| Compound | Symmetry | System | Method | Remark | Result |
|---|---|---|---|---|---|
| Y3Ni2O6 | I4/mmm | - | DFT-PBEsol | - | density of states within about 0.4 eV of the Fermi energy 0.319 states/eV per atom |
| ordered Mg0.75Zn0.25S | #166 | - | DFT-r2SCAN | - | E_f -1.43 eV per atom |
| YNiHgGe2 | #119 | - | MACE-MPA-0 (machine-learned potential) | without LO-TO splitting | highest-frequency Γ mode without LO–TO splitting 234 cm^-1 |
| Cd3Hg5S6Se2 | #156 | - | DFT-r2SCAN | - | unit-cell edge length a 4.222 Å; lattice constant c 27.61 Å; D_calc 6.586 g/cm3; mean nearest-neighbour distance 2.571 Å |
| TaV2Si6 | C222 | - | MACE-MPA-0 (machine-learned potential) | - | average volume per atom 13.3 Å³/atom |
| delafossite PdCoO2 | R-3m | +1.6% biaxial strain in the (10-10) plane | PET-OMat-S (machine-learned potential) | - | softest optical mode frequency at q = 0 (negative if unstable) 152.4 cm^-1 |
| K2Al2Se3Te | #5 | - | r2SCAN+D3(BJ)-ATM | - | electron effective mass 0.28 mₑ |
| ScTeSe | #8 | - | DFT-r2SCAN | - | D_calc 4.968 g/cm3; mean nearest-neighbour distance 2.695 Å; average distance between each Se atom and its closest neighbour 2.647 Å; average distance between each Te atom and its closest neighbour 2.693 Å |
| ordered SnS1.5Se0.5 | #2 | (100) plane strained biaxially by +0.8% | CHGNet 0.3.0+D3(BJ) (machine-learned potential) | - | softest optical mode frequency at q = 0 (negative if unstable) 51.69 cm^-1 |
| Ga2TaNbO8 | Cm | - | DFT-r2SCAN | - | avg. distance from Nb to its 6 NNs 2.018 Å; avg. distance from Ta to its 6 NNs 2.010 Å |
| CdHg3Te3Se | #8 | - | DFT-PBEsol | - | compression modulus 44 GPa |
| Ag3Au3Zn4 | #12 | - | DFT-PBEsol | - | avg. distance from Au to its 12 NNs 2.833 Å; avg. distance from Ag to its 12 NNs 2.829 Å |
| Cs2AuBr | #225 | - | vdW-DF3-opt2 | - | softest optical mode frequency at q = 0 (negative if unstable) 51.16 cm^-1 |
| Co3Pt6NiPd2 | P-1 | - | MACE-MPA-0 (machine-learned potential) | - | compression modulus 223 GPa |
| ScAlB2N4 | #6 | - | DFT-PBEsol | - | average volume per atom 8.8 Å³/atom |
| Cs2InAs | #38 | - | DFT-PBEsol | doubtful: the gap is so narrow that the bands may be inverted | electron effective mass 0.42 mₑ |
| MgLaSn | #194 | - | DFT-HSE06 | - | E_f -0.70 eV per atom |
| ScAuZnIn | #216 | - | SCAN+rVV10 | - | average volume per atom 18.0 Å³/atom |
| CsBi2F7 | Cmmm | +0.75% uniaxial strain along [001] | DFT-HSE06 | - | average volume per atom 20.0 Å³/atom |
| Ga2S2Te | I41md | - | DFT-r2SCAN | - | average volume per atom 26.1 Å³/atom |
| RbNaCaH4 | I4mm | - | DFT-r2SCAN | - | calculated Eg (direct) 3.537 eV |
| CoNiAl2 | #8 | keeping the PtNiAl2 lattice | optB88-vdW | - | calculated band gap 0.00 eV |
| BaSrMg2 | P4/mmm | - | DFT-PBEsol | - | density of states within about 0.4 eV of the Fermi energy 0.913 states/eV per atom; VRH shear modulus G 11.66 GPa; polycrystalline Young's modulus (Hill) 29.12 GPa; highest Γ-point phonon frequency of the simulation cell 167.7 cm^-1; ΔE_mix vs. Pmma BaMg and Pmma SrMg 4.450 meV/atom; Poisson's ratio (Hill) 0.248 |
| CaAsH | #11 | - | PBEsol0+SOC | - | calculated band gap 1.42 eV |